Calculated properties

crystal, system, theory, remark, result
isolated neutral Ti–Ta diatomic system, "lowest-energy state found, with respect to the isolated atoms", scalar-relativistic LDA, not checked against measurements, interaction energy (0.3 Å apart) 8994.4 eV; interaction energy (0.35 Å apart) 5988.0 eV; interaction energy (0.4 Å apart) 4082.0 eV; interaction energy (0.45 Å apart) 2839.5 eV; interaction energy (0.5 Å apart) 2025.5 eV; interaction energy (0.6 Å apart) 1099.6 eV
isolated neutral Be–W diatomic system, "lowest-energy state found, with respect to the isolated atoms", scalar-relativistic CCSD(T), not checked against measurements, interaction energy (0.45 Å apart) 648.0 eV; interaction energy (0.5 Å apart) 472.7 eV; interaction energy (0.6 Å apart) 266.7 eV
isolated neutral Ba–W diatomic system, "lowest-energy state found, with respect to the isolated atoms", scalar-relativistic CCSD(T), not checked against measurements, interaction energy (0.4 Å apart) 8697.4 eV; interaction energy (0.8 Å apart) 814.7 eV; interaction energy (0.9 Å apart) 505.0 eV; interaction energy (1 Å apart) 321.2 eV; interaction energy (1.1 Å apart) 207.0 eV
isolated neutral S–W diatomic system, "lowest-energy state found, with respect to the isolated atoms", scalar-relativistic r2SCAN, not checked against measurements, interaction energy (0.6 Å apart) 892.4 eV; interaction energy (0.7 Å apart) 526.6 eV; interaction energy (0.8 Å apart) 323.0 eV
isolated neutral Cd–Te diatomic system, "lowest-energy state found, with respect to the isolated atoms", scalar-relativistic LDA, not checked against measurements, interaction energy (1.4 Å apart) 46.16 eV; interaction energy (1.5 Å apart) 29.50 eV; interaction energy (1.6 Å apart) 18.63 eV; interaction energy (1.8 Å apart) 6.670 eV; interaction energy (2 Å apart) 1.437 eV; interaction energy (2.2 Å apart) -0.699 eV
isolated neutral He–Zn diatomic system, "lowest-energy state found, with respect to the isolated atoms", scalar-relativistic ωB97M-V, not checked against measurements, interaction energy (0.6 Å apart) 79.89 eV; interaction energy (0.7 Å apart) 49.10 eV; interaction energy (0.8 Å apart) 30.60 eV; interaction energy (0.9 Å apart) 19.40 eV; interaction energy (1 Å apart) 12.61 eV; interaction energy (1.1 Å apart) 8.450 eV
isolated neutral Be–Sr diatomic system, "lowest-energy state found, with respect to the isolated atoms", scalar-relativistic Hartree-Fock, not checked against measurements, interaction energy (0.35 Å apart) 966.3 eV; interaction energy (0.4 Å apart) 696.3 eV; interaction energy (0.45 Å apart) 510.1 eV; interaction energy (0.5 Å apart) 381.6 eV; interaction energy (0.6 Å apart) 227.9 eV; interaction energy (0.7 Å apart) 146.3 eV
an isolated pair of neutral He and Li atoms, "lowest electronic state found, relative to the separate atoms", scalar-relativistic Hartree-Fock, not checked against measurements, interaction energy (0.6 Å apart) 23.08 eV; interaction energy (0.7 Å apart) 14.27 eV; interaction energy (0.8 Å apart) 8.852 eV; interaction energy (0.9 Å apart) 5.524 eV; interaction energy (1 Å apart) 3.485 eV; interaction energy (1.1 Å apart) 2.240 eV
isolated neutral Cr–Au diatomic system, "lowest-energy state found, with respect to the isolated atoms", scalar-relativistic r2SCAN, not checked against measurements, interaction energy (0.7 Å apart) 736.4 eV; interaction energy (0.8 Å apart) 425.0 eV; interaction energy (0.9 Å apart) 254.9 eV; interaction energy (1 Å apart) 157.2 eV; interaction energy (1.1 Å apart) 98.77 eV; interaction energy (1.2 Å apart) 63.22 eV
isolated neutral Cl–Cs diatomic system, "lowest-energy state found, with respect to the isolated atoms", scalar-relativistic LDA, not checked against measurements, interaction energy (0.6 Å apart) 956.0 eV; interaction energy (0.7 Å apart) 577.8 eV; interaction energy (0.8 Å apart) 374.0 eV; interaction energy (0.9 Å apart) 252.8 eV; interaction energy (1 Å apart) 174.0 eV; interaction energy (1.1 Å apart) 120.3 eV
isolated neutral P–Sr diatomic system, "lowest-energy state found, with respect to the isolated atoms", scalar-relativistic LDA, not checked against measurements, interaction energy (1.1 Å apart) 77.09 eV; interaction energy (1.2 Å apart) 50.17 eV; interaction energy (1.3 Å apart) 32.59 eV; interaction energy (1.4 Å apart) 21.20 eV; interaction energy (1.5 Å apart) 13.82 eV; interaction energy (1.6 Å apart) 8.990 eV
isolated neutral Ga–Y diatomic system, "lowest-energy state found, with respect to the isolated atoms", scalar-relativistic LDA, not checked against measurements, interaction energy (1.3 Å apart) 38.52 eV; interaction energy (1.4 Å apart) 25.28 eV; interaction energy (1.5 Å apart) 16.54 eV; interaction energy (1.6 Å apart) 10.72 eV; interaction energy (1.8 Å apart) 4.157 eV; interaction energy (2 Å apart) 0.879 eV
isolated neutral Kr–Cs diatomic system, "lowest-energy state found, with respect to the isolated atoms", scalar-relativistic r2SCAN, not checked against measurements, interaction energy (0.7 Å apart) 987.9 eV; interaction energy (0.8 Å apart) 604.6 eV; interaction energy (0.9 Å apart) 388.7 eV; interaction energy (1 Å apart) 262.4 eV; interaction energy (1.1 Å apart) 183.2 eV; interaction energy (1.2 Å apart) 129.9 eV
an isolated pair of neutral V and Tl atoms, "lowest electronic state found, relative to the separate atoms", scalar-relativistic Hartree-Fock, "not checked against measurements; lacks spin-orbit coupling, which matters here", interaction energy (1.6 Å apart) 19.58 eV; interaction energy (1.8 Å apart) 9.434 eV; interaction energy (2 Å apart) 4.520 eV; interaction energy (2.2 Å apart) 2.161 eV; interaction energy (2.4 Å apart) 1.038 eV
isolated neutral Na–Nb diatomic system, "lowest-energy state found, with respect to the isolated atoms", scalar-relativistic LDA, not checked against measurements, interaction energy (0.5 Å apart) 917.4 eV; interaction energy (0.6 Å apart) 507.2 eV; interaction energy (0.7 Å apart) 292.9 eV; interaction energy (0.8 Å apart) 180.6 eV; interaction energy (0.9 Å apart) 118.1 eV; interaction energy (1 Å apart) 79.87 eV
isolated neutral Al–K diatomic system, "lowest-energy state found, with respect to the isolated atoms", scalar-relativistic CCSD(T), not checked against measurements, interaction energy (0.4 Å apart) 1166.3 eV; interaction energy (0.45 Å apart) 845.0 eV; interaction energy (0.5 Å apart) 624.6 eV; interaction energy (0.6 Å apart) 366.4 eV; interaction energy (0.7 Å apart) 234.1 eV; interaction energy (0.8 Å apart) 160.1 eV
isolated neutral K–Kr diatomic system, "lowest-energy state found, with respect to the isolated atoms", scalar-relativistic CCSD(T), not checked against measurements, interaction energy (0.4 Å apart) 2468.7 eV; interaction energy (0.45 Å apart) 1768.0 eV; interaction energy (0.5 Å apart) 1281.9 eV; interaction energy (0.6 Å apart) 734.2 eV; interaction energy (0.7 Å apart) 461.7 eV; interaction energy (0.8 Å apart) 306.6 eV
an isolated pair of neutral Mo and Lu atoms, "lowest electronic state found, relative to the separate atoms", scalar-relativistic PBE0, not checked against measurements, interaction energy (1.4 Å apart) 29.26 eV; interaction energy (1.5 Å apart) 17.37 eV; interaction energy (1.6 Å apart) 10.07 eV; interaction energy (1.8 Å apart) 2.657 eV; interaction energy (2 Å apart) -0.070 eV; interaction energy (2.2 Å apart) -0.919 eV
isolated neutral H–Au diatomic system, "lowest-energy state found, with respect to the isolated atoms", scalar-relativistic Hartree-Fock, not checked against measurements, interaction energy (0.07 Å apart) 8519.9 eV; interaction energy (0.1 Å apart) 4845.3 eV; interaction energy (0.125 Å apart) 3307.4 eV; interaction energy (0.15 Å apart) 2358.1 eV; interaction energy (0.2 Å apart) 1306.8 eV; interaction energy (0.25 Å apart) 798.5 eV
isolated neutral Y–Os diatomic system, "lowest-energy state found, with respect to the isolated atoms", scalar-relativistic LDA, not checked against measurements, interaction energy (0.35 Å apart) 9979.5 eV; interaction energy (0.4 Å apart) 6857.0 eV; interaction energy (0.45 Å apart) 4814.6 eV; interaction energy (0.5 Å apart) 3402.2 eV; interaction energy (0.6 Å apart) 1798.6 eV; interaction energy (0.7 Å apart) 1028.6 eV
isolated neutral O–Hg diatomic system, "lowest-energy state found, with respect to the isolated atoms", scalar-relativistic ωB97M-V, not checked against measurements, interaction energy (1.8 Å apart) 0.072 eV; interaction energy (2 Å apart) -0.311 eV
isolated neutral Ne–Sc diatomic system, "lowest-energy state found, with respect to the isolated atoms", scalar-relativistic CCSD(T), not checked against measurements, interaction energy (0.125 Å apart) 10500.7 eV; interaction energy (0.15 Å apart) 7674.7 eV; interaction energy (0.2 Å apart) 4434.5 eV; interaction energy (0.25 Å apart) 2771.3 eV; interaction energy (0.3 Å apart) 1853.9 eV; interaction energy (0.35 Å apart) 1314.4 eV
an isolated pair of neutral V atoms, "lowest electronic state found, relative to the separate atoms", scalar-relativistic LDA, not checked against measurements, interaction energy (0.2 Å apart) 9934.6 eV; interaction energy (0.25 Å apart) 6164.7 eV; interaction energy (0.3 Å apart) 3963.9 eV; interaction energy (0.35 Å apart) 2646.3 eV; interaction energy (0.4 Å apart) 1841.0 eV; interaction energy (0.45 Å apart) 1331.9 eV
isolated neutral Cl–V diatomic system, "lowest-energy state found, with respect to the isolated atoms", scalar-relativistic ωB97M-V, not checked against measurements, interaction energy (1.1 Å apart) 46.12 eV; interaction energy (1.2 Å apart) 29.38 eV; interaction energy (1.3 Å apart) 18.10 eV; interaction energy (1.4 Å apart) 10.46 eV; interaction energy (1.5 Å apart) 5.246 eV; interaction energy (1.6 Å apart) 1.737 eV
an isolated pair of neutral I and Hf atoms, "lowest electronic state found, relative to the separate atoms", scalar-relativistic CCSD(T), "not checked against measurements; lacks spin-orbit coupling, which matters here", interaction energy (1.8 Å apart) 10.58 eV
isolated neutral F–Ar diatomic system, "lowest-energy state found, with respect to the isolated atoms", scalar-relativistic LDA, not checked against measurements, interaction energy (0.1 Å apart) 11907.9 eV; interaction energy (0.125 Å apart) 8355.4 eV; interaction energy (0.15 Å apart) 6159.9 eV; interaction energy (0.2 Å apart) 3631.0 eV; interaction energy (0.25 Å apart) 2282.3 eV; interaction energy (0.3 Å apart) 1513.4 eV
isolated neutral Cr–Nb diatomic system, "lowest-energy state found, with respect to the isolated atoms", scalar-relativistic Hartree-Fock, not checked against measurements, interaction energy (0.6 Å apart) 926.5 eV; interaction energy (0.7 Å apart) 534.0 eV; interaction energy (0.8 Å apart) 300.3 eV; interaction energy (0.9 Å apart) 173.5 eV; interaction energy (1 Å apart) 103.6 eV; interaction energy (1.1 Å apart) 63.55 eV
an isolated pair of neutral Na and Cl atoms, "lowest electronic state found, relative to the separate atoms", scalar-relativistic Hartree-Fock, not checked against measurements, interaction energy (0.4 Å apart) 910.7 eV; interaction energy (0.45 Å apart) 699.8 eV; interaction energy (0.5 Å apart) 526.9 eV; interaction energy (0.6 Å apart) 294.9 eV; interaction energy (0.7 Å apart) 173.1 eV; interaction energy (0.8 Å apart) 107.5 eV
isolated neutral Rb–I diatomic system, "lowest-energy state found, with respect to the isolated atoms", scalar-relativistic Hartree-Fock, not checked against measurements, interaction energy (2.2 Å apart) 3.921 eV; interaction energy (2.4 Å apart) 0.683 eV; interaction energy (2.6 Å apart) -1.120 eV
isolated neutral He–Pd diatomic system, "lowest-energy state found, with respect to the isolated atoms", scalar-relativistic Hartree-Fock, not checked against measurements, interaction energy (0.07 Å apart) 10770.3 eV; interaction energy (0.1 Å apart) 6256.8 eV; interaction energy (0.125 Å apart) 4314.8 eV; interaction energy (0.15 Å apart) 3126.6 eV; interaction energy (0.2 Å apart) 1838.0 eV; interaction energy (0.25 Å apart) 1195.0 eV
an isolated pair of neutral As and Re atoms, "lowest electronic state found, relative to the separate atoms", scalar-relativistic r2SCAN, not checked against measurements, interaction energy (0.8 Å apart) 494.9 eV; interaction energy (0.9 Å apart) 302.3 eV
isolated neutral B–Na diatomic system, "lowest-energy state found, with respect to the isolated atoms", scalar-relativistic MP2, not checked against measurements, interaction energy (0.25 Å apart) 885.0 eV; interaction energy (0.3 Å apart) 628.1 eV; interaction energy (0.35 Å apart) 456.2 eV; interaction energy (0.4 Å apart) 332.5 eV; interaction energy (0.45 Å apart) 243.6 eV; interaction energy (0.5 Å apart) 180.0 eV